First-principles data

formula; symmetry; method; result
Y-Ni-In compound YNiIn5; P4/mmm; r²SCAN; "closest Ni–In contact distance 2.71 Å; closest In–In contact distance 2.90 Å; closest Y–In contact distance 3.22 Å"
Ti5CuSb2; I4/mcm; r²SCAN; "closest Cu–Cu contact distance 2.56 Å; closest Ti–Ti contact distance 2.56 Å; closest Ti–Cu contact distance 2.68 Å; closest Ti–Sb contact distance 2.74 Å"
gadolinium copper germanide (Gd3Cu4Ge4); Immm; r²SCAN; "closest Cu–Ge contact distance 2.48 Å; closest Gd–Ge contact distance 2.95 Å"
NNiPU; P4/nmm; r²SCAN; "closest Ni–P contact distance 2.24 Å; closest U–N contact distance 2.24 Å"